{"formula": "SiH2I2 adsorbed on Mo/Si-terminated tetragonal MoSi2(110)", "xc": "detailed balance with unit sticking on rev-vdW-DF2", "remark": "this method missed its lab check on binding energies", "log10 of the desorption rate constant in s⁻¹ (200 °C)": -13.0, "log10 of the desorption rate constant in s⁻¹ (300 °C)": -7.8, "log10 of the desorption rate constant in s⁻¹ (400 °C)": -4.2}
{"formula": "adsorbed cyclo-C(CHCH3)CHCHCHCH on the (0001) surface of ruthenium", "xc": "detailed balance with unit sticking on r2SCAN+rVV10//rev-vdW-DF2", "remark": "the same calculation in rev-vdW-DF2 missed its lab check on binding energies", "log10 of the desorption rate constant in s⁻¹ (200 °C)": -25.8, "log10 of the desorption rate constant in s⁻¹ (300 °C)": -18.0, "log10 of the desorption rate constant in s⁻¹ (400 °C)": -12.5}